crystal; system; method; remark; relaxation volume for q = -1, E_F at the VBM [Å³]; trace of the relaxation volume tensor for q = -1, E_F at the CBM [Å³]
sinoite (Si2N2O); Sb in an interstitial position, at the energy minimum of the migration path; HSE06; "a rival form or path lies close; not checked against measurements"; 18.7; 9.5